{"formula": "rocksalt lanthanum monoxide", "sg": "Fm3̄m, no. 225", "xc": "r²SCAN", "density [g/cm³]": 7.54, "energy above the convex hull of competing phases [meV/atom]": 13, "cohesive energy [eV/atom]": 6.44, "electronic DOS g(E_F) [per eV per atom]": 0.52}
{"formula": "K₂PdAs₂ (potassium palladium arsenide)", "sg": "Cmcm, no. 63", "xc": "r²SCAN", "density [g/cm³]": 3.94, "energy above the convex hull of competing phases [meV/atom]": -75, "cohesive energy [eV/atom]": 2.94}